Crystal; Space group; System; Functional; Remark; Highest-frequency Γ mode without LO–TO splitting [1/cm]
ordered CuS0.5Te0.5; P-4m2, #115; -; GGA-PBEsol; without LO-TO splitting; 343
SnInPdMg; P3m1, #156; -; PET-MAD-S 1.6 (machine-learned potential); without LO-TO splitting; 226
VReB2; Amm2, #38; -; PET-OMat-S (machine-learned potential); without LO-TO splitting; 715
Rh2Re; Cmcm, #63; +2% biaxial strain parallel to (010); GGA-PBEsol; without LO-TO splitting; 244
VMgCaI6; P312, #149; -1% biaxial strain parallel to (0001); HSE06+D3; without LO-TO splitting; 234
Rb2YGaBr6; R-3; -; r²SCAN; without LO-TO splitting; 182
In2Cu2MgS5; Cm, #8; -; GGA-PBEsol; without LO-TO splitting; 375
HgPb3Te4; R3m, #160; -; MACE-MPA-0 (machine-learned potential); without LO-TO splitting; 128